Computed values

Cu₂ZnO₄ (space group I4₁/amd) was studied in PET-OMat-S (machine-learned potential), where its atomic volume equals 11.6 A^3/atom.